| Crystal | Case | Theory | Remark | Result |
|---|---|---|---|---|
| gaseous As(OH)3 | - | PBE0-D3(BJ) | - | shortest center-to-ligand As-O distance 1.769 angstrom; longest arsenic-oxygen distance from centre to ligand 1.794 angstrom; q(As) of the central atom, IAO 1.28 e; Bader charge of the central As atom 1.83 e |
| single Ti atom on free-standing graphene with a six-atom vacancy (one ring removed) whose 6 edge atoms are substituted by N | where the adatom comes to rest | r2SCAN+rVV10 | - | atoms-in-molecules (AIM) charge on Ti 1.52 e; d_min(Ti–N) 2.16 angstrom |
| adlayer of TiCp on Al-terminated Al3Ti(110) | periodic surface cell of 1.87 square nanometres | r2SCAN+rVV10//rev-vdW-DF2 | not checked against measurements; may include the slab's own magnetism; the program warned about an electronic state | mean reaction energy per adsorbate for forming the adlayer from Ti(s), CH4(g) and H2(g), at 3.7 nm⁻² 4.59 eV |
| amorphous InGaZnO4 of low density (5.24 g/cm³) | O atom (bonded to 2 Ga and 1 Zn; 3.67 Å from the defect) at interstitial H (charge -1; as H on metal; nearest metals In at 1.7 Å, Ga at 2.7 Å, Zn at 3.0 Å, Zn at 3.3 Å and Ga at 3.5 Å) | LAK on r2SCAN geometries | such values missed their lab check; a learned potential made the glass; usually not the lowest form at this charge | C_Q(¹⁷O) 4.62 MHz |
| Ru(0001) with adsorbed PF3 | - | rev-vdW-DF2 | - | minimum bond length from adsorbed-species phosphorus to surface ruthenium 2.20 angstrom; length of the F–P bond in the adsorbed state 1.58 angstrom |
| gaseous NbO(OMe) | name: methoxooxoniobium | B2GP-PLYP-D3(BJ)//ωB97X-D3(BJ) | not checked against measurements; a ground state's spin is unsure | electron affinity E(optimized neutral) − E(optimized anion) 0.94 eV; E(neutral) − E(anion) at the anion's equilibrium geometry 1.14 eV |
| amorphous In2O3 | In atom (bonded to 6 O at 2.10 to 2.35 Å), defect-free, quenched sample 2 | HSE06 on r2SCAN geometries | such values missed their lab check, which had only other elements; a learned potential made the glass | C_Q(¹¹⁵In) -252 MHz |
| bare C54-TiSi2(001) | surface Ti atom (bonded to 8 Si, and to Cl of the adsorbate; level with the adsorbate-free surface's top heavy atom; one of 3 alike) beside reacted SiCl4 (split into Cl3Si (on Si and Ti) and Cl (on Ti)), coverage 0.64 per nm² | r2SCAN ΔSCF on r2SCAN+rVV10 geometries | its lab check passed, but had no case like this; the thin slab distorts; the surface is metastable, as it has a lower form; its calibration, in a metal, may not carry over; other products may be lower | Ti 2p3/2 XPS peak position on a Fermi-referenced binding-energy scale calibrated with one measured line 453.87 eV |
| the reaction Mo((CH3)3CN)2(NH3)* → Mo((CH3)3CN)(NH3)* + (CH3)3CN* on Mo/N-terminated β-Mo2N(001) | - | rev-vdW-DF2 | the program warned about an electronic state | stretched Mo-N bond length in the TS geometry (bond breaking) 2.83 angstrom; abs(ν_imag) at the TS, rigid slab 121 1/cm; net Bader charge on the adsorbate in the activated complex -0.85 e; zero-point energy correction to the forward activation energy -0.02 eV |
| (100) face of silicon, 2×1 reconstructed and covered with one hydrogen per dimer atom, after gaining 3.4 HF units per square nanometer | recoil ejection of SiF3 from the surface, outward momentum normal to the surface imparted to the entire SiF3 moiety, attached via 1 Si–Si bond with its Si lying 1.08 Å beneath the topmost atom, 1.18 nm² simulation cell, 0 K | r2SCAN molecular dynamics | this method missed its lab check on differences between elements' cohesive energies; the threshold for a recoil of one of its atoms alone could be quite different | energy threshold for recoil-induced ejection (E_thr) 4.65 eV; threshold recoil energy normalized to the frozen-atom removal energy 1.45 |
| gaseous TiCl3I | name: trichloroiodotitanium | ωB97M-V//ωB97X-D3(BJ) | not checked against measurements | IE_ad 9.67 eV |
| sinoite (disilicon dinitride oxide) | O antisite on the N site (ON), charge 0, spin 1/2, about C1 symmetry, nucleus: N with 3 Si at 1.71 to 1.75 Å, 1.75 Å from the atom with the most spin, mean of 2 alike | PBEsol on HSE06 geometries | this charge is never the stable one | isotropic part of the nitrogen-14 hyperfine tensor 23.8 MHz; dipolar hyperfine coupling T of ¹⁴N (A∥ = A_iso + 2T) 2.86 MHz; C_Q(¹⁴N) -2.00 MHz; spin-up minus spin-down electron count in the atom's Voronoi cell 0.061 electrons |